compound & space group & system & method & VBM depth below vacuum [eV] \\
\hline
Na$_4$OBr$_2$(001) surface & I4/mmm & 7.3-Å-thick slab & DFT (LDA) & 4.5 \\
Cd$_2$PI(11$\bar{2}$0) surface & P3m1 & 8.7-Å-thick slab & HSE06@PBE & 5.8 \\